V_N–O complex near the Si3N4/polar GaN interface, depth 3.9 Å in the GaN, Ga-polar (0001) face against Si3N4, interface 1 by r2SCAN meta-GGA (remark: one site in one model; shallow levels aren't counted) -> q (E_VBM ≤ E_F ≤ E_CBM, GaN) 1 e
dangling bond on a Ga atom bonded to three N, with Cl added, near the interface of SiO2 on GaN(1-100), 0.6 Å deep in GaN, measured from interface 1 by TASK (remark: one site in one model; shallow levels aren't counted; a lower structure may be missing) -> q (E_VBM ≤ E_F ≤ E_CBM, GaN) 0.00 e